First-principles data

gas-phase ion-pair formation e⁻ + SnMe2F → SnMeF⁺ + CH3⁻ + e⁻ by B2GP-PLYP-D3(BJ)//ωB97X-D3(BJ) (remark: not checked against measurements) => reaction threshold energy from thermochemistry at 0 K 9.91 eV
gas-phase dissociative electron attachment e⁻ + SiMe2(NC4H8) → SiMe(NC4H8)⁻ + CH3, ligand: pyrrolidino by r2SCAN-D4//ωB97X-D3(BJ) (remark: not checked against measurements) => reaction threshold energy from thermochemistry at 0 K 2.03 eV
the gas-phase ion-pair formation e⁻ + GeOCl2 → GeOCl⁺ + Cl⁻ + e⁻ by ωB97M-V//ωB97X-D3(BJ) (remark: not checked against measurements) => reaction threshold energy from thermochemistry at 0 K 9.21 eV
electron-impact dissociative attachment of TeBr<sub>2</sub> gas forming TeBr and Br⁻ by ωB97M-V//ωB97X-D3(BJ) (remark: not checked against measurements) => reaction threshold energy from thermochemistry at 0 K -1.30 eV
the gas-phase ion-pair formation e⁻ + SiCl2I2 → SiCl2I⁺ + I⁻ + e⁻ by CCSD(T)//ωB97X-D3(BJ) (remark: not checked against measurements) => reaction threshold energy from thermochemistry at 0 K 7.58 eV
dissociative (e,2e) reaction of gas-phase SnFI<sub>2</sub> leading to neutral SnFI and the I⁺ ion by ωB97M-V//ωB97X-D3(BJ) (remark: not checked against measurements) => reaction threshold energy from thermochemistry at 0 K 11.08 eV
gas-phase dissociative ionization e⁻ + RuCpCl(CO)2 → RuCl(CO)2 + Cp⁺ + 2 e⁻ by r2SCAN-D4//ωB97X-D3(BJ) (remark: not checked against measurements) => reaction threshold energy from thermochemistry at 0 K 11.43 eV
gas-phase dissociative ionization e⁻ + ScCl2(NEtMe) → ScCl(NEtMe) + Cl⁺ + 2 e⁻ by B2GP-PLYP-D3(BJ)//ωB97X-D3(BJ) (remark: not checked against measurements) => reaction threshold energy from thermochemistry at 0 K 18.30 eV
gas-phase ion-pair formation e⁻ + ZnH(OMe) → ZnH⁻ + OCH3⁺ (rearranged) + e⁻ by B2GP-PLYP-D3(BJ)//ωB97X-D3(BJ) (remark: not checked against measurements) => reaction threshold energy from thermochemistry at 0 K 10.18 eV
gas-phase dissociative electron attachment e⁻ + BMe2(OH2) → BMe2⁻ + H2O by PBE0-D3(BJ)//ωB97X-D3(BJ) (remark: not checked against measurements) => reaction threshold energy from thermochemistry at 0 K 0.34 eV
gas-phase dissociative ionization e⁻ + PMe2(NCO) → PMe2 + NCO⁺ + 2 e⁻ by ωB97M-V//ωB97X-D3(BJ) (remark: not checked against measurements) => reaction threshold energy from thermochemistry at 0 K 15.58 eV
the gas-phase dissociative ionization e⁻ + As(NMe2)2 → As(NMe2) + NMe2⁺ + 2 e⁻ by B2GP-PLYP-D3(BJ)//ωB97X-D3(BJ) (remark: not checked against measurements; a ground state's spin is unsure; the ion is taken intact, though it has a lower isomer) => reaction threshold energy from thermochemistry at 0 K 11.15 eV
dissociative (e,2e) reaction of gas-phase SbBr<sub>2</sub> leading to neutral SbBr and the Br⁺ ion by ωB97M-V//ωB97X-D3(BJ) (remark: not checked against measurements) => reaction threshold energy from thermochemistry at 0 K 14.30 eV
the gas-phase dissociative electron attachment e⁻ + GaMePh → GaPh + CH3⁻ by ωB97M-V//ωB97X-D3(BJ) (remark: not checked against measurements) => reaction threshold energy from thermochemistry at 0 K 1.31 eV
the gas-phase dissociative electron attachment e⁻ + As(OMe) → As⁻ + OCH3 by B2GP-PLYP-D3(BJ)//ωB97X-D3(BJ) (remark: not checked against measurements) => reaction threshold energy from thermochemistry at 0 K 2.02 eV
formation of the WClBr⁺/Br⁻ ion pair in electron collisions with free WClBr<sub>2</sub> molecules by ωB97M-V//ωB97X-D3(BJ) (remark: not checked against measurements) => reaction threshold energy from thermochemistry at 0 K 8.49 eV
the gas-phase ion-pair formation e⁻ + SiClBr2I → SiBr2I⁺ + Cl⁻ + e⁻ by PBE0-D3(BJ)//ωB97X-D3(BJ) (remark: not checked against measurements) => reaction threshold energy from thermochemistry at 0 K 8.33 eV
the gas-phase dissociative ionization e⁻ + H2CN → CH2 + N⁺ + 2 e⁻, parent molecule: methaniminyl radical by CCSD(T)//ωB97X-D3(BJ) (remark: not checked against measurements) => reaction threshold energy from thermochemistry at 0 K 20.79 eV
gas-phase dissociative electron attachment e⁻ + FeCpCl(CO) → FeCpCl⁻ + CO by B2GP-PLYP-D3(BJ)//ωB97X-D3(BJ) (remark: not checked against measurements; a ground state's spin is unsure) => reaction threshold energy from thermochemistry at 0 K -0.97 eV
the gas-phase dissociative ionization e⁻ + W(CF3)Cl5 → W(CF3)Cl4⁺ + Cl + 2 e⁻ by PBE0-D3(BJ)//ωB97X-D3(BJ) (remark: not checked against measurements) => reaction threshold energy from thermochemistry at 0 K 10.61 eV
gas-phase dissociative electron attachment e⁻ + AsCl2(OEt) → AsCl(OEt)⁻ + Cl by PBE0-D3(BJ)//ωB97X-D3(BJ) (remark: not checked against measurements) => reaction threshold energy from thermochemistry at 0 K 2.14 eV
gas-phase dissociative ionization e⁻ + GeCl3(NHMe) → GeCl2(NHMe)⁺ + Cl + 2 e⁻ by B2GP-PLYP-D3(BJ)//ωB97X-D3(BJ) (remark: not checked against measurements) => reaction threshold energy from thermochemistry at 0 K 11.24 eV
dissociative electron ionisation of an isolated RhOF<sub>2</sub> molecule into RhOF⁺, atomic fluorine and 2 outgoing electrons by PBE0-D3(BJ)//ωB97X-D3(BJ) (remark: not checked against measurements) => reaction threshold energy from thermochemistry at 0 K 13.53 eV
gas-phase dissociative ionization e⁻ + BH(OEt) → BH + OEt⁺ (rearranged) + 2 e⁻ by r2SCAN-D4//ωB97X-D3(BJ) (remark: not checked against measurements) => reaction threshold energy from thermochemistry at 0 K 11.81 eV